Simulation summary

Compound, Space group, Method, Result
Mn5Ni2O12, "P-1, No. 2", DFT-PBE, volume per atom 10.1 A^3/atom
IrTa, "Pm-3m, No. 221", DFT-r2SCAN, total magnetic moment per atom 0.00 μ_B/atom